Calculated properties

Q: What does LDA against the same mixture give for Yb3Ga4Al5 (P4/mmm) (compare: mixture)?
A: The energy in LDA above the mixture of its competing phases is -14 meV per atom.

Task: estimate the r²SCAN result for Ba$_3$Lu$_2$O$_5$S (P4/mmm).
Answer: shear modulus 27 GPa and Young's modulus 73 GPa

Q: What does r²SCAN give for ClO$_7$Rb$_2$ (Pmn2$_1$)?
A: The volume is 19.7 Å³ per atom.

Task: estimate the PBE result for Ir$_3$La$_2$Si$_2$ (Cmcm).
Answer: density 10.65 g/cm³, cohesive energy 6.60 eV/atom and states at Fermi level 0.73 per eV per atom

Q: What does HSE06 give for CsF$_4$Lu (P6$_3$/mmc)?
A: The net magnetic moment is 0.00 μB per atom.

Q: What does r2SCAN+U give for Li2CoF6 (P42/mnm)?
A: The volume is 9.9 Å³ per atom.

Q: What does r²SCAN give for SnSb3 (R-3m)?
A: The shear modulus is 18 GPa and the Young's modulus is 46 GPa.

Task: estimate the r2SCAN+rVV10 result for K5I4 (C2/m).
Answer: volume 47.7 Å³ per atom

Task: estimate the r2SCAN+D4 result for PtC2O2Cl2 (P-1).
Answer: net magnetic moment 0.00 μB per atom

Task: estimate the PBE0 result for potassium trifluoromethoxide (Pnma).
Answer: computed band gap 8.96 eV

Task: estimate the HSE06 result for Ca3Cu3AsP2 (P63/mmc).
Answer: computed least direct gap 1.34 eV

Task: estimate the PBE result for BaCsS$_4$V (P2$_1$/m).
Answer: density 3.27 g/cm³, energy above competing phases -57 meV/atom and cohesive energy 4.33 eV/atom